Computed values

Q: What does PBEsol give for a (001) film of EuVO4 (about 11 Å thick, with S for the outermost O)?
A: The work function is 5.1 eV.

Q: What does PBEsol give for the (110) surface plane of Fe$_{4}$Pt$_{5}$ (space group I4/mmm, tetragonal) (17.0 Å thin film)?
A: The work function is 5.0 eV.

Task: estimate the HSE06 result for a (11$\bar{2}$0)-oriented slab of AlB$_{2}$ (aluminum diboride) (thickness ≈ 8 Å, Sc substituted for the outermost Al).
Answer: work function 3.9 eV

Task: estimate the TM result for the (110) surface plane of MgZrPdAg (space group F$\bar{4}$3m, cubic) (13.9 Å thin film).
Answer: work function 3.9 eV

Task: estimate the HISS result for the (11$\bar{2}$0) surface plane of Ti$_{2}$AlC (space group R3m, rhombohedral) (6.1 Å thin film).
Answer: work function 3.1 eV

Task: estimate the BEEF-vdW result for the (11$\bar{2}$0) surface plane of SrNiGe$_{2}$ (space group R$\bar{3}$m, rhombohedral) (6.0 Å thin film).
Answer: work function 3.5 eV

Task: estimate the PBEsol result for the (11-20) surface of CaNbB4 (space group P6/mmm) (4.6 Å film).
Answer: work function 3.7 eV

Q: What does PBEsol give for the (110) surface of NiAlP (space group F-43m) (11.5 Å film)?
A: The work function is 4.5 eV.